{"compound": "α-cristobalite SiO2(101) with 4.9 single silanols per nm²", "system": "etch step (*O)3SiF + CH3F(g) → (*O)2SiF2 + *OCH3 (CH3F breaking the Si-O back bond), 1.63 nm² cell", "method": "transition-state theory on HSE06-D3(BJ)//r2SCAN+rVV10", "remark": "r2SCAN+rVV10 missed its lab check on barriers", "log10 of the rate of passage through the TS in s⁻¹ per free site from the gas-phase reactant at 1 Torr and 25 °C": -42.6, "log10 of the rate of passage through the TS in s⁻¹ per free site from the gas-phase reactant at 1 Torr and 250 °C": -23.5, "log10 of the rate of passage through the TS in s⁻¹ per free site from the gas-phase reactant at 1 Torr and 600 °C": -13.0, "common logarithm of the rate coefficient in s⁻¹ for crossing the barrier from the adsorbed state at 25 °C": -38.8, "common logarithm of the rate coefficient in s⁻¹ for crossing the barrier from the adsorbed state at 250 °C": -17.2, "common logarithm of the rate coefficient in s⁻¹ for crossing the barrier from the adsorbed state at 600 °C": -5.6}
{"compound": "non-crystalline InGaZnO4 formed by cooling at 3 kelvin per picosecond", "system": "Zn atom (bonded to 4 O; 3.02 Å from the defect) at interstitial H (charge +1; as a hydroxyl; nearest metals Zn at 2.5 Å, Zn at 2.6 Å, In at 2.7 Å, Zn at 2.9 Å and Zn at 3.0 Å)", "method": "LAK on r2SCAN geometries", "remark": "such values missed their lab check; a learned potential made the glass", "⁶⁷Zn C_Q [MHz]": 26.2}
{"compound": "O at the (10-11)[1-210] symmetric tilt grain boundary in hcp Ru", "system": "one solute atom per 0.66 nm²", "method": "DFT-r2SCAN", "remark": "this method missed its lab check", "solute trapping energy at the most stable trap site relative to an interstitial site in bulk Ru, negative if trapped [eV]": -0.85}
{"compound": "HCOO/Ni(111)", "system": "lateral cell area: 0.85 nm²", "method": "rev-vdW-DF2", "remark": "the surface itself rearranges; at best metastable in rev-vdW-DF2; a forced packing, past saturation", "work function at a coverage of 11.8 per nm² [eV]": 7.17, "average net Bader charge on each adsorbate at 11.8 nm^-2 [e]": -0.52}
{"compound": "amorphous InGaZnO_x (In/Ga/Zn molar ratio 4/1/1)", "system": "Zn atom (bonded to 4 O at 1.92 to 2.14 Å), quenched sample no. 2, free of defects", "method": "r2SCAN with semicore states", "remark": "such values missed their lab check; a learned potential made the glass; the sign means little, as η is near 1", "⁶⁷Zn C_Q [MHz]": 35.5}
{"compound": "adsorbed CH3NH on W(110)", "method": "rev-vdW-DF2", "sum of net atomic Bader charges over the adsorbate [e]": -0.51, "Δφ on adsorption at 1.14 nm² per adsorbate [eV]": -0.49, "harmonic ν_max of the adsorbate [cm⁻¹]": 3319}
{"compound": "w-aluminum nitride", "system": "interstitial H (H_i), charge 0, spin 1/2, about C3v symmetry, nucleus: Al with 4 N at 1.89 Å, 3.8 Å from the atom with the most spin, mean of 3 alike", "method": "DD-PBE0 on HSE06 geometries", "remark": "this charge is never the stable one; the isotropic part lacks core polarization", "a_iso(²⁷Al) [MHz]": 3.10, "²⁷Al dipolar hyperfine coupling b (A∥ = a_iso + 2b) [MHz]": 0.59}
{"compound": "Cl-terminated Si(001)-2×1 (except at the reaction site)", "system": "reaction SiH3Cl(g) → SiH3* + Cl* (dissociative adsorption) at the two atoms of one dimer (bare Si and bare Si), lateral cell size 2.36 nm²", "method": "transition-state theory on RPBE//r2SCAN+rVV10", "remark": "r2SCAN+rVV10 missed its lab check on barriers", "lg(r/s⁻¹) per vacant site for reaction from the gas phase at 400 °C and 1 Torr": -0.5, "lg(r/s⁻¹) per vacant site for reaction from the gas phase at 600 °C and 1 Torr": 0.1, "lg(r/s⁻¹) per vacant site for reaction from the gas phase at 800 °C and 1 Torr": 0.5, "lg(r/s⁻¹) per vacant site for reaction from the gas phase at 1000 °C and 1 Torr": 0.8}